First-principles data

CdGaNaO<sub>4</sub>Zn (space group I-4) by vdW-DF3-opt2 => direction-averaged hole mass m<sub>h</sub> (harmonic mean) 0.577 mₑ
Hf<sub>2</sub>SSe<sub>5</sub>Sn (space group Cm) by r2SCAN+rVV10 => direction-averaged hole mass m<sub>h</sub> (harmonic mean) 0.529 mₑ
Cl<sub>4</sub>HgNa<sub>2</sub> (space group Cmmm) by AM05 (remark: doubtful) => direction-averaged hole mass m<sub>h</sub> (harmonic mean) 2.139 mₑ
AlP<sub>2</sub>Y (space group P3m1) by rSCAN => direction-averaged hole mass m<sub>h</sub> (harmonic mean) 1.245 mₑ
Ca<sub>3</sub>SSe<sub>2</sub> (space group Immm) by r²SCAN => direction-averaged hole mass m<sub>h</sub> (harmonic mean) 0.493 mₑ
Cu<sub>2</sub>GaInO<sub>16</sub>W<sub>4</sub> (space group C2) by r²SCAN => direction-averaged hole mass m<sub>h</sub> (harmonic mean) 2.302 mₑ, maximum zone-centre vibrational frequency of the computational cell 874.8 1/cm, E<sub>mix</sub> (ref. CuInW<sub>2</sub>O<sub>8</sub> and CuGaW<sub>2</sub>O<sub>8</sub>, both C2/c) 7.484 meV per atom
AgAl3P2Te2 (space group P-4m2) by MGGAC => direction-averaged hole mass m<sub>h</sub> (harmonic mean) 0.692 mₑ
MgO<sub>3</sub>Si (space group C2/m) by r²SCAN => direction-averaged hole mass m<sub>h</sub> (harmonic mean) 2.599 mₑ
Cs4Na2PAs (space group P-6m2) by LDA => direction-averaged hole mass m<sub>h</sub> (harmonic mean) 2.198 mₑ
CsKPH (space group P3m1) by BEEF-vdW (remark: doubtful) => direction-averaged hole mass m<sub>h</sub> (harmonic mean) 1.871 mₑ
Cl<sub>2</sub>CuK (space group I-42d) by mBJ => direction-averaged hole mass m<sub>h</sub> (harmonic mean) 3.545 mₑ
BrFr<sub>2</sub>I<sub>5</sub>Rb<sub>4</sub> (space group C2/m) by r²SCAN (remark: doubtful) => direction-averaged hole mass m<sub>h</sub> (harmonic mean) 1.539 mₑ
HgPbS<sub>4</sub>Zn<sub>2</sub> (space group R3m) by LDA => direction-averaged hole mass m<sub>h</sub> (harmonic mean) 0.494 mₑ
GeIrMgSc (space group F-43m) by LDA => direction-averaged hole mass m<sub>h</sub> (harmonic mean) 0.443 mₑ
BiSSe<sub>3</sub>Tl<sub>2</sub>Y (space group Pm) by r²SCAN => direction-averaged hole mass m<sub>h</sub> (harmonic mean) 0.416 mₑ, maximum zone-centre vibrational frequency of the computational cell 221.6 1/cm, E<sub>mix</sub> (ref. YTl<sub>2</sub>BiS<sub>4</sub> and YTl<sub>2</sub>BiSe<sub>4</sub>, both P2/m) -1.041 meV per atom
Mg<sub>4</sub>O<sub>5</sub>Zn (space group I4/mmm) by PBEsol+D3(BJ) => direction-averaged hole mass m<sub>h</sub> (harmonic mean) 0.836 mₑ